Calculated properties

MS2 run on ScBiSeTe₂ (R3m) finished: mh* (harmonic average over directions) = 0.148 m₀